1. Pb2SSe (#166), (11-20) slab, 8.6 Å film: PET-MAD-S 1.6 (machine-learned potential) specific surface energy 0.28 J/m²
2. InGaAlAs3 (P3m1): DFT (PBE) formation energy -0.33 eV per atom